DFT results

| compound | symmetry | system | theory | remark | result |
|---|---|---|---|---|---|
| tetragonal (P42/nmc) phase of Hf₀.₅Zr₀.₅O₂ with cation-site Ga on 3.12% of cation sites and anion-site F on 1.56% of anion sites | - | zero pressure, one Zr₁₆Hf₁₅GaO₆₃F SQS | DFT-HSE06 | not checked against measurements; the tetragonal cell is distorted, and is tetragonal only on average | minimum pseudocubic lattice parameter 5.073 Å; second-longest pseudocubic lattice parameter 5.092 Å; longest pseudocubic lattice parameter 5.225 Å |
| bare (1̄11) surface of the monoclinic polymorph of ZrO₂ | - | ordered monolayer of the phosphonic acid C11H25O4P (R-PO(OH)2 → RPO3H* + H*, R = 11-hydroxyundecyl, H* on a surface anion), Γ = 4.51 molecules nm⁻², 2/cell | optB88-vdW on rev-vdW-DF2 geometries | this kind of calculation missed its lab check; such changes were mostly too negative; a proton has passed between the heads, so the equation gives their average form | coating-induced work function change Δφ from the vacuum level shift under flat-band conditions -0.80 eV |
| isolated Rh(ads) at step B (triangular microfacet) of Hf(0001) | - | - | transition-state theory on RPBE with PBEsol's prefactor | the same calculation in r2SCAN+rVV10 missed its lab check on barriers; the program warned about an electronic state | ledge-diffusion hop rate per path along the step bottom at 25 °C 2.1e+10 s⁻¹; ledge-diffusion hop rate per path along the step bottom at 100 °C 5.1e+10 s⁻¹ |
| near-interface H interstitial in Al₂O₃/Ge(001) | - | 2.2 Å into the amorphous Al2O3 from interface 2, the lower (001) face of Ge against Al2O3, bonded to 1 O at charge +1, bonded to 1 O at charge -1 | TASK | one site in one model; shallow levels aren't counted; the H stays a proton, with its electrons on the stack's own atoms | thermodynamically stable charge state with the Fermi level at the Ge valence band maximum 1 e; stable charge state with the Fermi level at the conduction band minimum of Ge -1 e |
| OH-terminated bixbyite Y₂O₃(111) with a bridging OH density of 3.1 nm⁻² | - | O atom (in ClMoO2; bonded to Mo) of reacted MoO2Cl2 (split into ClMoO2 (on O and Y) and Cl (on Y)), adsorbed at a surface density of 0.52 × 10¹⁴ per cm² | HSE06 ΔSCF on r2SCAN+rVV10 geometries | not checked against measurements; other products may be lower | O 1s binding energy minus that of O bonded to Mo in gaseous MoO₂Cl₂ -3.67 eV |
| in-plane Bi diffusion at the Cu(111)/TiN(111) coincidence interface (Ti-terminated TiN) | - | 4:3 surface unit cells, twist angle 30°, in-plane strain in TiN of -2.4% and -2.4% | DFT-PBEsol | the same calculation in r2SCAN missed its lab check; an idealized interface | ΔE_sub of Bi relative to the most stable Bi state there 0.00 eV; energy of the Bi–vacancy pair on the Cu lattice sites above the Bi ground-state configuration there 0.17 eV |
| TiSi2 | Cmcm | Ti migration by the vacancy mechanism, self-diffusion, axes a < c < b | DFT-r2SCAN | - | relaxation volume in the lowest-energy state -5.1 Å3; saddle-point relaxation volume 11.5 Å3 |
| interfacial In at coincident Cu(111)/Ti(0001) | - | interfacial solute density of one atom per 0.66 nm², 4:3 surface cells in coincidence at 30°, titanium layer strained by -0.6% and -0.6% | DFT-PBEsol | the same calculation in r2SCAN missed its lab check; an idealized interface, with no sites tried inside the Ti; the conductor would break within itself first | change in Griffith work of interfacial separation per solute atom (Rice-Wang, negative if embrittling), solute on the copper fracture surface -1.06 eV |
| ferrite (Fe) | - | magnesium substitutional | DFT-PBEsol | the same calculation in RPBE missed its lab check | defect relaxation volume 3.4 Å3; slope of the defect formation energy versus biaxial strain in the (110) plane (tensile positive) -58 meV/%; ∂E_form/∂ε for [100] uniaxial loading with free lateral relaxation, tensile strain positive -14 meV/% |
| a Ga vacancy with added H near the interface of Al2SiO5 on GaN(0001) | - | 3.5 Å into the GaN from interface 1, the Ga face, (0001), of GaN against Al2SiO5 | DFT-r2SCAN | one site in one model; the defect moves or rebonds away from this site; includes a wider rearrangement of the stack; an unsure charge correction; not checked against measurements | binding energy of H relative to a free H atom (positive if bound), charge state +4 before and after binding 3.87 eV; binding energy of H relative to a free H atom (positive if bound), charge state +3 before and after binding 4.00 eV; H BE w.r.t. isolated atom (Fermi level at GaN VB maximum, positive = bound) 3.87 eV |
| β-Ga₂O₃ | C2/m | selenium on the oxygen site, 3-fold Ga-coordinated O site, mean distance 1.91 Å, total magnetic moment 0 μB for q = +2 and 1 μB for q = +1 | DFT-HSE06 | one charge is never the lowest (negative U) | (2+/1+) thermodynamic transition level above the valence band edge 1.95 eV; (2+/1+) thermodynamic transition level below the conduction band edge 2.25 eV |
| IrSi | Pnma | phosphorus interstitial, a further low-energy defect structure, host Si dislodged to an off-lattice position by P taking its site, 6 Ir and 2 Si around the P atom, which lies 0.06 Å from the closest ideal Si site | DFT-r2SCAN | rough, from a coarse k-mesh | defect relaxation volume 13.9 Å3 |
| monolayer SiGeSe₂ in the SnS structure, Si and Se on top, Ge and Se at the bottom | - | transition state of coherent polarization reversal at fixed lattice | r2SCAN+rVV10 | not checked against measurements | min. Ge-Se bond length (Ge CN 5) 2.48 Å; d_max(Ge–Se) for 5-coordinated Ge 3.44 Å; min. Si-Se bond length (Si CN 5) 2.38 Å; d_max(Si–Se) for 5-coordinated Si 3.37 Å |
| RuO₂ | P4₂/mnm | V_Ru–P complex, phosphorus absorbed from gaseous P2 at a site bordered by 6 O, counting the cost of creating the vacancy by moving one Ru to its elemental phase | r2SCAN+rVV10 on rescaled r2SCAN geometries | not checked against measurements; run without spin, though r2SCAN would give the crystal moments | solution energy without ZPE correction -3.10 eV; dissolution energy with r2SCAN zero-point correction -3.04 eV |
| AlN | - | hafnium–germanium complex (Hf_Al–Ge_Al), charge -2, atom: N with 3 Al at 1.78 to 1.95 Å and 1 Hf at 2.01 Å, 2.0 Å from the defect | PBEsol ΔSCF on r2SCAN geometries | such values missed their lab check | ΔEB(N 1s) relative to the perfect crystal -2.39 eV |
| *MoCl₅ → *MoCl₄ + *Cl on CH₃*-precovered Mo(321), 7.2 CH₃* nm⁻² | - | simulation cell of 1.11 nm² in the surface plane | rev-vdW-DF2 | this method missed its lab check on clean surfaces' barriers; the layer rearranges into a higher form than its reference, and a lower one may exist; the search may have missed a lower arrangement of the layer | forward activation barrier from the adsorbed reactant 0.31 eV; apparent activation energy relative to the gas-phase reactant -2.53 eV |
| MoF6 adsorbed on hydroxylated monoclinic HfO2(001), with 7.6 bridging OH per nm² | - | coverage 0.95 per nm², reacted: split into MoOF5 (with O from the surface, on Hf) and F (on Hf), 1 Mo-F bond opened | rev-vdW-DF2//r2SCAN+rVV10 | not checked against measurements; other products may be lower | adsorption energy of the reacted state relative to the gas-phase molecule (negative if exothermic) -2.59 eV |
| the gas-phase dissociative ionization e⁻ + Pt(CO)3(PMe3) → Pt(CO)2(PMe3) + CO⁺ + 2 e⁻ | - | - | r2SCAN-D4//ωB97X-D3(BJ) | not checked against measurements | reaction threshold energy from thermochemistry at 0 K 14.84 eV |
| elementary step *PtI → *Pt + *I on Pt(111) | - | - | harmonic transition-state theory on r2SCAN+rVV10//rev-vdW-DF2 | the same calculation in rev-vdW-DF2 missed its lab check on barriers | decadic logarithm of the forward rate coefficient in s⁻¹ at 200 °C 8.5; decadic logarithm of the forward rate coefficient in s⁻¹ at 300 °C 9.1; decadic logarithm of the forward rate coefficient in s⁻¹ at 400 °C 9.6; log10 of the backward rate constant in site⁻¹ s⁻¹ at 300 °C and unit coverages 9.3 |
| GaAs | - | vacancy–beryllium complex (v_As–Be_Ga), total magnetic moment 0 μB for q = 0 and 1 μB for q = -1, metastable configuration at q = 0 | DFT-HSE06 | one charge is never the lowest (negative U); such energies were too low in their lab check | vertical optical ionization energy, electron to the conduction band, initial charge state -1 0.62 eV; vertical PL energy, valence band hole captured by the defect at q = -1 0.72 eV |
| Ga-Zn-O in the amorphous phase (Ga:Zn at. ratio 5:1) | - | Ga atom (bonded to 4 O; 3.93 Å from the defect) at interstitial H (charge -1; as H on metal; nearest metals Zn at 1.6 Å, Ga at 1.8 Å, Ga at 2.7 Å, Ga at 2.8 Å and Ga at 2.8 Å) | DFT-r2SCAN | not checked against measurements; a learned potential made the glass; usually not the lowest form at this charge; without the cell's charged background, about 0.2 eV higher per unit of positive charge; with the core hole its sign may differ | initial-state ΔBE(Ga 1s) vs. the Ga mean in the defect-free film 0.40 eV; Ga 1s binding energy shift without final-state effects, relative to the same atom in the absence of the defect 0.04 eV |
| fluorine incorporated in place of oxygen in an amorphous In-Zn-O network (In-to-Zn ratio of 1 to 2) | - | at an O site with original bond lengths of 1.92, 1.99 and 2.08 Å (Zn–O) and 2.10 Å (In–O) | DFT-r2SCAN | a learned potential made the glass; not checked against measurements; one site in one model | Fermi level, counted upwards from the conduction band minimum, at which the ion takes two electrons and parts into a neutral O vacancy and a distant ion (charge +1) 0.75 eV |
| (0001) surface of β-Si₃N₄ bearing 6.0 NH₂ and 6.0 NH per square nanometer | - | band of the symmetric N-H stretch of weakly hydrogen-bonded NH2 bonded to Hf and Si (one mode per cell) at the reacting site after the step N-H* + HfBr4 → N-HfBr3* + HBr, lateral cell size 1.5 nm² | rev-vdW-DF2 | such values missed their lab check in r2SCAN+rVV10; the product may have lower forms | harmonic frequency ω 3320 cm⁻¹ |
| the aqueous cleavage of the Si-Si bond of SiHF-Si on an edge of a ten-atom cage cut from silicon and capped with H, as on a (100) face (a cluster model of silicon) by OH⁻ with N(CH3)4⁺ | - | 3 further explicit waters, etchant at 1 mol/L, its parts already together, associative path | ωB97M-V/C-PCM//B3LYP-D4 | this method missed its lab check; no saddle was found, so a constrained structure stands in for it | G_rel of the Si–O bond-forming, H-transfer transition state TS1 (25 °C, zero at separated reactants) 29.0 kJ mol⁻¹; free energy of the second transition state (Si–Si bond breaking) with respect to the isolated reactants at 25 °C -32.4 kJ mol⁻¹ |